With r²SCAN, we obtain for a self-trapped electron in PtP2O6 (Pmna) an E_ST of 1.07 eV, a depth of the level below the bottom of the conduction band of 2.24 eV, a lattice deformation energy of 1.17 eV and a hopping energy barrier E_hop of 0.48 eV.
Calculations on a self-trapped hole in BeGeN2 (I-42d) with r²SCAN (remark: no self-trapped carrier was found) yield an E_ST of 0.00 eV.
With r²SCAN, we obtain for a hole trapped by its own lattice distortion in ordered CuInSe0.5S1.5 (C2) (remark: no self-trapped carrier was found) an E_ST of 0.00 eV.
Calculations on a self-trapped electron polaron in beta-BaHf(PO4)2 with r²SCAN (remark: The perfect crystal gains by a distortion that a defect or a carrier set off in another calculation, so it is probably unstable at 0 K, and these numbers are for the undistorted form) yield an E_ST of 0.39 eV, a depth of the level below the bottom of the conduction band of 1.69 eV, a lattice deformation energy of 1.30 eV and a hopping energy barrier E_hop of 0.10 eV.
Calculations on a hole trapped by its own lattice distortion in La6WO12 (R-3) with r²SCAN yield an E_ST of 0.69 eV, an energy level above the valence band maximum of 2.01 eV and a lattice deformation energy of 1.32 eV.
Calculations on a self-trapped electron in BiSc(BO3)2 (R-3) with r²SCAN yield an E_ST of 0.74 eV, a depth of the level below the bottom of the conduction band of 2.35 eV and a lattice deformation energy of 1.61 eV.
Calculations on a self-trapped hole in Ca2ZnO3 (Cmc21) with r²SCAN yield an E_ST of 0.57 eV, an energy level above the valence band maximum of 1.32 eV and a lattice deformation energy of 0.75 eV.
Calculations on a hole trapped by its own lattice distortion in ordered CdSe0.5S0.5 (P3m1) with r²SCAN+rVV10 (remark: no self-trapped carrier was found) yield an E_ST of 0.00 eV.
With r²SCAN+rVV10, we obtain for a hole trapped by its own lattice distortion in Ag3AsSe4 (Pmn21) (remark: no self-trapped carrier was found) an E_ST of 0.00 eV.
With r²SCAN+rVV10, we obtain for a self-trapped hole in Zn4TeSe3 (R3m) (remark: no self-trapped carrier was found) an E_ST of 0.00 eV.
Calculations on a self-trapped electron polaron in 3R-CuRhO2 with r²SCAN (remark: no self-trapped carrier was found) yield an E_ST of 0.00 eV.
With r²SCAN, we obtain for a hole trapped by its own lattice distortion in KTP-type potassium germanyl phosphate an E_ST of 1.18 eV, an energy level above the valence band maximum of 2.64 eV, a lattice deformation energy of 1.46 eV and a hopping energy barrier E_hop of 0.51 eV.
Calculations on a self-trapped hole in Sc3InS6 (R3) with r²SCAN (remark: no self-trapped carrier was found) yield an E_ST of 0.00 eV.
With r²SCAN+rVV10, we obtain for a self-trapped hole in GaS (R-3m) (remark: no self-trapped carrier was found) an E_ST of 0.00 eV.
With r²SCAN, we obtain for a hole trapped by its own lattice distortion in low clinoenstatite magnesium metasilicate an E_ST of 1.08 eV, an energy level above the valence band maximum of 2.53 eV, a lattice deformation energy of 1.45 eV and a hopping energy barrier E_hop of 0.43 eV.
With r²SCAN+rVV10, we obtain for a hole trapped by its own lattice distortion in ScSbSe3 (R3m) (remark: no self-trapped carrier was found) an E_ST of 0.00 eV.